Simulation summary

We ran r2SCAN meta-GGA on Y2GaP [No. 63] and found that its product λ⟨ω²⟩ of EPC constant and mean square phonon frequency in r2SCAN, with any SOC correction is 105 meV² and its α²F-weighted log-average phonon energy from r2SCAN, including any correction for SOC is 16.0 meV.

When Ni5Si3 [No. 193] is calculated with r2SCAN meta-GGA, the product λ⟨ω²⟩ of EPC constant and mean square phonon frequency in r2SCAN, with any SOC correction is 150 meV² and the logarithmic average phonon frequency ω_log is 16.4 meV.